r2SCAN+U ΔSCF predicts that Sr3PO4N (Cc) has a Stokes shift of the Eu²⁺ emission of 0.34 eV.